First-principles data

compound & space group & theory & remark & result \\
\hline
LiBeZrAu & F-43m & PBEsol & doubtful & harmonic mean of the directional hole effective masses 1.129 m_0 \\
Ti3Si4C7 & R3m & BEEF-vdW & - & harmonic mean of the directional hole effective masses 0.769 m_0; G_VRH 72.04 GPa; aggregate Young's modulus Y (VRH) 190.9 GPa; stiffness matrix element C11 352.5 GPa; stiffness matrix element C12 101.1 GPa \\
ScAsO4 & P2/c & PBEsol & doubtful & harmonic mean of the directional hole effective masses 2.694 m_0 \\
PbAtI & Cm & BEEF-vdW & doubtful & harmonic mean of the directional hole effective masses 1.687 m_0 \\
Cs2AgTlCl4F2 & I4/mmm & GAM & doubtful & harmonic mean of the directional hole effective masses 0.811 m_0 \\
MgHgO2 & R-3m & MS0 & - & harmonic mean of the directional hole effective masses 1.396 m_0 \\
LiCd2GaO4 & I-42m & PBEsol & - & harmonic mean of the directional hole effective masses 0.595 m_0; G_VRH 25.64 GPa; aggregate Young's modulus Y (VRH) 70.16 GPa; stiffness matrix element C11 102.3 GPa; stiffness matrix element C12 72.47 GPa \\
Mg2HgZnS4 & R3m & r2SCAN & - & harmonic mean of the directional hole effective masses 0.499 m_0 \\
CsLiSe & P42/mmc & r2SCAN & - & harmonic mean of the directional hole effective masses 1.832 m_0 \\
Ca3BeN2O & P4/mmm & MS1 & - & harmonic mean of the directional hole effective masses 0.782 m_0 \\
CsRb4ICl4 & Imm2 & r²SCAN+D3(BJ)-ATM & doubtful & harmonic mean of the directional hole effective masses 2.012 m_0 \\
Rb3SO4F & P-43m & mBJ & doubtful & harmonic mean of the directional hole effective masses 6.293 m_0 \\
Ba3In4O9 & R32 & r2SCAN & doubtful & harmonic mean of the directional hole effective masses 1.602 m_0 \\
Mg3Zn2HgS6 & P3m1 & PBEsol & - & harmonic mean of the directional hole effective masses 0.491 m_0; G_VRH 20.17 GPa; aggregate Young's modulus Y (VRH) 54.69 GPa; stiffness matrix element C11 90.05 GPa; stiffness matrix element C12 49.70 GPa \\
AgAuGa2Se4 & I-4 & HSE06 & - & harmonic mean of the directional hole effective masses 0.207 m_0 \\
Zn2SnGePAs3 & P1 & PBEsol+D3(BJ) & - & harmonic mean of the directional hole effective masses 0.093 m_0 \\